formula	symmetry	method	mean interband ε2 from 800 to 2500 nm
Ba<sub>2</sub>AgAu<sub>6</sub>Si	R-3m	r2SCAN	28
V<sub>3</sub>Cr	R-3m	r2SCAN	54
Sc<sub>3</sub>Pd<sub>5</sub>	Cmmm	r2SCAN	35
CrMnGa	I4mm	r2SCAN	32
Ba<sub>3</sub>Bi<sub>2</sub>F	Cmcm	r2SCAN+rVV10	3.6
MgPd2Al2	P-3m1	r2SCAN	17
EuAl<sub>2</sub>Ge<sub>2</sub>	P-3m1	r2SCAN	8.3
Gd<sub>2</sub>Co<sub>2</sub>Br	P-6m2	r2SCAN	12
CaLaPtSi<sub>3</sub>	Fmmm	r2SCAN	23
Er<sub>2</sub>Mg<sub>3</sub>Ru	P4/mmm	r2SCAN	34
Ta<sub>3</sub>H<sub>2</sub>	C2/m	r2SCAN	28
V<sub>4</sub>Mn<sub>3</sub>Co	Pmmm	r2SCAN	38